r2SCAN meta-GGA gives Ga4GeS4Si (R3m, No. 160) a volume of 22.5 Å³/atom.
In the lab, BrCuHgS (orthorhombic) shows a density of 6.57 g/cm³ (298 K, experimental density). r²SCAN+D4 gives BrCuHgS (Pmc21, No. 26) a density of 6.62 g/cm³ and an energy above competing phases of 25 meV/atom.
HSE06 hybrid DFT predicts that BLaMgO4 (Pnma, No. 62) has a computed band gap of 6.35 eV.
HSE06 hybrid DFT predicts that the thallium protactinium oxide TlPaO4 (I41/a, No. 88) has a computed band gap of 3.11 eV.
r²SCAN, from the Fermi surface gives the scandium platinum germanide ScPtGe (Pnma, No. 62) a mean plasma frequency of 3.97 eV.
Boltzmann equation in PET-MAD, on a structure that the potential relaxed and DFT didn't predicts that CaBr2 (calcium dibromide) (P21/c, No. 14) (temperature: 300) has a mean lattice thermal conductivity at 300 K by the Boltzmann equation in a learned potential of 0.98 W/(m K), a lattice thermal conductivity in its best direction at 300 K by the Boltzmann equation in a learned potential of 1.10 W/(m K), a lattice thermal conductivity in its worst direction at 300 K by the Boltzmann equation in a learned potential of 0.86 W/(m K), a ratio of the best direction's lattice thermal conductivity to the worst's at 300 K by the Boltzmann equation in a learned potential of 1.27, a mean lattice thermal conductivity with one isotope of each element at 300 K by the Boltzmann equation in a learned potential of 0.99 W/(m K) and a mean width of the phonons, as a share of their frequency, at 300 K by the Boltzmann equation in a learned potential of 5.0 %.
r²SCAN+rVV10, for the best-conducting or the mean polarisation predicts that Pt2GaAl3 (P-4m2) (remark: above a zero of ε1 at 3.05 eV that is too damped to count) has an energy of the lowest plasmon for the best-conducting or the mean polarisation of 17.23 eV.
DFT (PBE) gives CaTc2Ge2 (I4/mmm) a volume of 18.5 Å³/atom.